Q: What does HSE06 give for Cu<sub>4</sub>PtNb (F-43m, No. 216) (-0.8% biaxial strain in the (110) plane)?
A: The average volume per atom is 12.9 Å^3/atom.

Task: estimate the PBEsol result for IrLiK<sub>2</sub>Cl<sub>6</sub> (I4/m, No. 87).
Answer: lowest optical-branch frequency at the BZ center (negative for an imaginary mode) -66.56 cm⁻¹, mean electronic dielectric constant ε<sub>∞</sub> 3.647 and mean long-wavelength refractive index 1.910

Task: estimate the PET-OMAD-S (machine-learned potential) result for InZnCuBa (R3m, No. 160).
Answer: average volume per atom 25.5 Å^3/atom

Q: What does HSE06+BSE give for CuAu-ordered GaAlN2 (P-4m2)?
A: The 589 nm refractive index with excitonic contributions included is 2.400.

Task: estimate the PET-OMAD-S (machine-learned potential) result for Ga<sub>2</sub>Na<sub>2</sub>S<sub>3</sub>Se (C2, No. 5).
Answer: lowest optical-branch frequency at the BZ center (negative for an imaginary mode) 65.12 cm⁻¹

Task: estimate the revTPSS result for RhMoP (P-62m, No. 189).
Answer: formation energy from the elements -0.65 eV per atom

Q: What does OFR2 give for AlW<sub>2</sub>Zr<sub>3</sub>C<sub>2</sub> (P3m1, No. 156)?
A: The theoretical E<sub>gap</sub> is 0.00 eV.

Q: What does OFR2 give for L12 AlPt<sub>3</sub> (-2.4% biaxial strain in the (001) plane)?
A: The electronic DOS in a window of about ±0.2 eV centered on the Fermi energy is 0.650 states/eV per atom, the Fermi velocity averaged over the Fermi surface is 3.954 10⁵ m/s and the average in-plane stress (tensile positive) is -10.01 GPa.

Task: estimate the PBEsol result for Al<sub>3</sub>CuLa<sub>2</sub>CaGe<sub>2</sub> (Amm2, No. 38).
Answer: lowest optical-branch frequency at the BZ center (negative for an imaginary mode) 89.28 cm⁻¹, electron-phonon coupling parameter 0.612 and electron mean free path at room temperature 3.493 nm

Q: What does PET-MAD-S 1.6 (machine-learned potential) give for B4AlSb3As2 (Imm2) (+0.75% uniaxial strain along [001])?
A: The lowest optical-branch frequency at the BZ center (negative for an imaginary mode) is 78.07 cm⁻¹.

Q: What does r2SCAN give for SnIrCoMn (Pmmm, No. 47) (remark: doubtful: it relaxed to a cell whose proportions differ from the given one's by over 8%)?
A: The bulk modulus B is 171 GPa.

Q: What does PBEsol give for ordered Hg<sub>0.2</sub>Cd<sub>0.8</sub>Se (R3m, No. 160) (remark: doubtful: two programs disagree under PBEsol)?
A: The κ<sub>L</sub>,c(300 K) is 1.514 W/(m·K).